| compound | symmetry | theory | remark | magnetic moment per atom [μ_B/atom] |
|---|---|---|---|---|
| CuVF4 | #14 | r2SCAN+U | the magnetic order is undecided | 0.33 |
| Pd2HfO5 | #10 | DFT (r2SCAN) | - | 0.00 |
| rock-salt RbBr | Fm-3m | DFT (r2SCAN) | - | 0.00 |
| Na6Mn3Si2O10 | #1 | r2SCAN+U | - | 0.24 |
| NbPdS3 | #148 | r2SCAN+rVV10 | - | 0.00 |
| TiIrF5 | #8 | r2SCAN+U | the magnetic order is undecided | 0.14 |
| Fe2HfSe4 | #164 | r2SCAN+rVV10 | - | 0.00 |
| Pd3S2 | #155 | DFT (r2SCAN) | - | 0.00 |